Computed values

formula & case & functional & remark & stable charge across the gap of Si0.25Ge0.75 [e] \\
\hline
Si vacancy near the SiO$_{2}$/relaxed Si$_{0.25}$Ge$_{0.75}$(001) interface & 0.2 Å into the amorphous SiO2 from interface 1, at a site bonded to 2 O + 2 Si & r²SCAN & one site in one model; shallow levels aren't counted & 0.00 \\